DFT results

DFT-r2SCAN predicts that the H interstitial at the interface of coherently strained Si0.5Ge0.5 on Si(001) (d = 4.2 Å from interface 1 into Si0.5Ge0.5, q = +1: 2 Si neighbours, q = -1: 1 Si neighbours) (remark: one site in one model; one charge is only metastable; the same calculation in HSE06 missed its lab check) has a thermodynamic charge-state transition energy (0/-1) from the valence band top of Si0.5Ge0.5 of -0.07 eV.